Q: What does RPBE//r2SCAN+rVV10 give for the etch step (*O)3Si(OH) + HF(g) → (*O)2SiF(OH) + *OH (HF breaking the Si-O back bond) on amorphous SiO2 with a free OH density of 1.4 nm⁻² (at the silicon atom originally bound to oxygen at 1.62, 1.64, 1.64 and 1.66 Å, with the 1.64 Å bond being cleaved, 1.45 nm² slab model) (remark: r2SCAN+rVV10 missed its lab check on barriers; one patch of a glass that a learned potential made; one site of one small amorphous model; the surface is metastable, as it has a lower form)?
A: The E(TS) − E(separated reactants) is 1.10 eV and the ΔE‡_rev is 0.80 eV.